DFT results

Within PBE, In5P3As2 in R3m is found to have a ΔEf of -0.24 eV/atom. Within PBEsol, CdZn4O5 in I-4m2 is found to have a ΔEf of -1.38 eV/atom. Within SCAN, AlInPAs in R3m is found to have a ΔEf of -0.48 eV/atom. Within LDA, KAsCO in R3m is found to have a ΔEf of -0.48 eV/atom. Within PBE, Zn8S4Se3Te in P3m1 is found to have a ΔEf of -0.69 eV/atom. Nb2Cr2PbO9 in Cmc21 was studied in PBE+U, where its ΔEf equals -2.48 eV/atom. Within PBE+U, Pt4EuC in Pnma is found to have a ΔEf of -0.24 eV/atom. Within r2SCAN+rVV10, BiAlCa4 in P4mm (remark: doubtful: it includes the strain energy of another functional's geometry) is found to have a ΔEf of -0.47 eV/atom. FeAuSe2 in R3m was studied in MACE-MPA-0 (machine-learned potential), where its ΔEf equals 0.01 eV/atom. FeCoB2 in Pmn21 was studied in PBE (remark: doubtful: it includes the strain energy of another functional's geometry), where its ΔEf equals -0.38 eV/atom. TiNbCN in P3m1 was studied in PBE, where its ΔEf equals -0.75 eV/atom. Within PET-OMAD-S (machine-learned potential), YInScN3 in P-3m1 is found to have a ΔEf of -1.25 eV/atom. La2NiMnS6 in Fm-3m was studied in MACE-MPA-0 (machine-learned potential), where its ΔEf equals -1.14 eV/atom. CsGeI3 (cesium germanium iodide) in P4/mbm was studied in r2SCAN, where its ΔEf equals -1.05 eV/atom. δ-WN in P-6m2 was studied in PBE, where its ΔEf equals -0.09 eV/atom. When WN (P-6m2) is measured, the formation enthalpy is -0.127 eV/atom (δ, WC-type, 298 K). Within r2SCAN, TiNbHf2O8 in I-42m is found to have a ΔEf of -3.45 eV/atom. In2PSb in C222 was studied in PET-OMat-S (machine-learned potential), where its ΔEf equals 0.10 eV/atom. Within LDA, Sn2ReTaS8 in Pmm2 (remark: doubtful: it includes the strain energy of another functional's geometry) is found to have a ΔEf of -0.49 eV/atom. Within PBEsol, Mo2V3N5 in R-3m is found to have a ΔEf of -0.84 eV/atom. Within SevenNet-l3i5 (machine-learned potential), GaAuO3 in C2/c is found to have a ΔEf of -0.81 eV/atom. Within SevenNet-l3i5+D3(BJ) (machine-learned potential), HgCd2MgS4 in Cm is found to have a ΔEf of -0.76 eV/atom. Within PBE, TaNbN2 in P-6 is found to have a ΔEf of -1.28 eV/atom. Al12Mn3V2Dy2 in R-3m was studied in PBE, where its ΔEf equals -0.35 eV/atom. AlGaBSb3 in Cm was studied in r2SCAN (remark: doubtful: it includes the strain energy of another functional's geometry), where its ΔEf equals 0.26 eV/atom. Within revPBE, 6H-silicon carbide in P63mc is found to have a ΔEf of -0.23 eV/atom. Measurements on it find a formation enthalpy of -65.2 kJ/mol (6H, 298 K). Within vdW-DF-cx, TaLi2SbO6 in R3 is found to have a ΔEf of -2.25 eV/atom. Within PBE, MoW3O12 in Amm2 (remark: doubtful: it includes the strain energy of another functional's geometry) is found to have a ΔEf of -2.08 eV/atom. Within PBEsol, ScLuSi2O7 in C2 is found to have a ΔEf of -3.29 eV/atom. Ni2Ge (dinickel germanide) in P63/mmc was studied in LDA, where its ΔEf equals -0.35 eV/atom. Experimentally, Ni2Ge (Pnma) has a formation enthalpy of -111 kJ/mol, or -0.383 eV/atom. Zr4C3N in Pm-3m was studied in PBE, where its ΔEf equals -1.18 eV/atom. CoIrBi2O6 in P4mm was studied in BLYP (remark: doubtful: it includes the strain energy of another functional's geometry), where its ΔEf equals -0.76 eV/atom. PtHfSe4 in P2/m was studied in PBE+rVV10L (remark: doubtful: it includes the strain energy of another functional's geometry), where its ΔEf equals -0.76 eV/atom.